Computed values

MoReB (molybdenum rhenium boride) (P4/mbm) / PBE / formation energy per atom -0.29 eV atom⁻¹